DFT results

Crystal & Space group & System & Method & Remark & Result & experiment \\
\hline
Ta3Ni2 & I4/mmm & - & EAM (force field) & - & Hill-averaged shear modulus G$_H$ 32.11 GPa; isotropic Young's modulus in the Voigt–Reuss–Hill (VRH) scheme 89.38 GPa; elastic stiffness constant C$_{11}$ 140.2 GPa; elastic stiffness constant C$_{12}$ 132.4 GPa; elastic stiffness constant C$_{13}$ 127.4 GPa; elastic stiffness constant C$_{33}$ 208.1 GPa & - \\
tetragonal LaNiSnN & P4/nmm & - & r²SCAN+rVV10 & - & enthalpy of formation -0.8 eV atom⁻¹ & - \\
CrAu5 & Cmmm & - & PET-OMat-S (machine-learned potential) & - & volume 17 A^3/atom & - \\
trigonal Ca$_2$Ni$_3$CuGe$_2$ & P3m1 & - & hybrid DFT (HSE06) & - & enthalpy of formation -0.4 eV atom⁻¹ & - \\
SnAt$_2$ & - & ultrathin sheet, parallel bilayer, At-on-At stacking & rVV10 & - & VBM depth below vacuum 5.4 eV & - \\
monoclinic Zr$_6$Si$_2$BC & C2/m & (1,1) superlattice & PET-OMat-S (machine-learned potential) & - & volume 18 A^3/atom & - \\
FeNiPd3Au & Pmmm & 1 + 1 superlattice & GAM & doubtful: it includes the strain energy of another functional's geometry & enthalpy of formation 0.0 eV atom⁻¹ & - \\
VCrGaC & P-3m1 & - & DFT-PBEsol & - & enthalpy of formation -0.4 eV atom⁻¹ & - \\
cubic BaTaO$_3$ & Pm-3m & - & DFT (r2SCAN) & - & enthalpy of formation -3.2 eV atom⁻¹ & - \\
fluorite-type SnO$_2$ & - & - & rev-vdW-DF2 & - & Poisson's ratio (Voigt–Reuss–Hill average) 0.373 & SnO2 (P42/mnm): Poisson's ratio 0.29 (298 K) \\
tetragonal ordered Cr$_2$Mn$_3$Al$_{0.5}$In$_{0.5}$ & P4/mmm & (1,1) superlattice & SOGGA & - & volume 12 A^3/atom & - \\
rhombohedral Sc$_4$SbAsS$_2$ & R-3m & (2,2) superlattice & DFT (r2SCAN) & - & volume 20 A^3/atom & - \\
orthorhombic FeRuSi$_4$ & Pmma & (2,2) superlattice & PET-OMat-S (machine-learned potential) & - & volume 14 A^3/atom & - \\
monoclinic CuRu$_4$ & C2/m & - & DFT (r2SCAN) & - & mean bond length at the Ru site for 12-fold coordination 2.659 Å & - \\
trigonal ordered Cs$_{0.5}$Rb$_{0.5}$ZnSb & P-3m1 & - & DFT (r2SCAN) & - & enthalpy of formation -0.5 eV atom⁻¹ & - \\
trigonal Hg$_5$ZnSeSTe$_4$ & P3m1 & (1,1) superlattice & Stillinger-Weber (force field) & - & compression modulus 49 GPa & - \\